DFT results

crystal, case, functional, remark, wavenumber of the stiffest harmonic H mode [cm⁻¹], H Bader charge [e]
interstitial H in amorphous In2O3 (in cells of 150 atoms), "charge: -1, H–In bonds: 1.98 Å, 2.09 Å, 2.30 Å, H to nearest O: 2.59 Å", DFT-r2SCAN, a learned potential made the glass; this method's wavenumbers just missed their lab check, 1121, -0.47
O vacancy capturing one H in amorphous In-Ge-O (In:Ge = 5:1), "In–H–In bridge in charge state -1, bonds of 1.83 and 2.06 Å, min. H···O separation 2.54 Å", DFT-r2SCAN, a learned potential made the glass; this method's wavenumbers just missed their lab check, 1529, -0.45
O vacancy capturing one H in amorphous In-Sn-O (In:Sn = 5:1), "In–H–In bridge in charge state -1, bonds of 1.80 and 2.19 Å, min. H···O separation 2.48 Å", DFT-r2SCAN, a learned potential made the glass; this method's wavenumbers just missed their lab check, 1576, -0.50